Simulation summary

According to r²SCAN, the (001) surface of V4Rh4Co in I4/mmm (7.3 Å film) has a vacuum work function of 4.5 eV.

According to HSE06+D3(BJ), RbNbOBr4 in C2, no. 5 has a theoretical maximum bandgap in the neighbourhood of the Fermi energy of 2.883 eV and a theoretical energy separation between the highest filled and lowest empty states of 2.883 eV.

At the GGA-PBEsol level, Ag12InAu3 in Im-3m, no. 229 shows a volume of 17 A^3/atom.

According to HSE12, VSe in Cmcm, no. 63 has a theoretical maximum bandgap in the neighbourhood of the Fermi energy of 3.093 eV, a theoretical energy separation between the highest filled and lowest empty states of 3.093 eV and a maximum local spin moment of 2.593 μB.

At the r²SCAN+rVV10 level, Si_Ge in Ni5Al2Ge in C2/m, no. 12 (substitution level 1/4) (remark: doubtful: it includes the strain energy of another functional's geometry) shows an energy of substitution of -0.6 eV.

At the r²SCAN+SOC level, CaPtSiGe2 (100) in I4mm, no. 107 (film thickness 17.4 Å) shows a vacuum work function of 4.2 eV.

According to r²SCAN, Ag_Pt (next to 12 Pt) in MgPt7 in Fm-3m, no. 225 (substitution level 1/28) has a density of electronic states g(E) within roughly 0.4 eV on either side of the Fermi level of 0.961 states/eV per atom.

At the r²SCAN+D3(BJ) level, the (11-20) surface of SrAlSiH in P3m1 (12.6 Å film) shows an E_surf of 1.2 J m⁻².